RPBE predicts that a rock salt titanium mononitride(001) slab (6.4 Å thick film) has an electronic density of states near the Fermi level (within about 0.2 eV) of 0.414 states/eV per atom.

PBE predicts that a LaGa2(11-20) slab in #191 (10.7 Å thick film) has an electronic density of states near the Fermi level (within about 0.2 eV) of 0.869 states/eV per atom.

r2SCAN predicts that a palladium(001) slab in #225 (5.9 Å thick film) has an electronic density of states near the Fermi level (within about 0.2 eV) of 2.118 states/eV per atom.

vdW-DF-cx gives Ta2WS6 in #8 an electronic density of states near the Fermi level (within about 0.2 eV) of 0.538 states/eV per atom.

LDA predicts that a RuPd2NiGe2(100) slab in #129 (5.5 Å thick film) has an electronic density of states near the Fermi level (within about 0.2 eV) of 0.597 states/eV per atom.

PBE predicts that a Zr2CSn MAX phase(11-20) slab (5.1 Å thick film) has an electronic density of states near the Fermi level (within about 0.2 eV) of 0.631 states/eV per atom.

PBE gives a titanium monosilicide(100) slab in #65 (5.4 Å thick film) (remark: doubtful) an electronic density of states near the Fermi level (within about 0.2 eV) of 0.866 states/eV per atom.

RPBE predicts that a MnP-type nickel germanide(001) slab (11.5 Å thick film) has an electronic density of states near the Fermi level (within about 0.2 eV) of 0.504 states/eV per atom.

PBEsol predicts that a Tl2WCl6(110) slab in #225 (10.7 Å thick film) has an electronic density of states near the Fermi level (within about 0.2 eV) of 1.242 states/eV per atom.

PW91 gives an IrNiGe2(010) slab in #11 (7.2 Å thick film) an electronic density of states near the Fermi level (within about 0.2 eV) of 0.603 states/eV per atom.

r2SCAN predicts that a Hf2Al3(100) slab in #43 (9.5 Å thick film) has an electronic density of states near the Fermi level (within about 0.2 eV) of 0.643 states/eV per atom.

r2SCAN gives the (111) surface of Fe in Fm-3m (5.9 Å film) (remark: doubtful) an electronic density of states near the Fermi level (within about 0.2 eV) of 1.532 states/eV per atom.

PBEsol predicts that a HfNbC2(11-20) slab in #187 (9.6 Å thick film) has an electronic density of states near the Fermi level (within about 0.2 eV) of 0.627 states/eV per atom.

LDA gives a MnNiO2(110) slab in #123 (6.5 Å thick film) (remark: not the ground state; doubtful) an electronic density of states near the Fermi level (within about 0.2 eV) of 0.595 states/eV per atom and a DOS spin polarization near EF of -20.00 %.

PBE gives the (010) surface of PtNiGe2 in Pmn21 (16.7 Å film) an electronic density of states near the Fermi level (within about 0.2 eV) of 0.422 states/eV per atom.

PBE predicts that a VMoNi4(100) slab in #12 (6.3 Å thick film) has an electronic density of states near the Fermi level (within about 0.2 eV) of 0.934 states/eV per atom.